DFT results

* N1 Zr5 [C2/c, #15], treated as non-magnetic: r2SCAN average volume per atom 20.1 A^3/atom
* B2 Pd7 Sr3 [R3̄m, #166]: r2SCAN average volume per atom 17.6 A^3/atom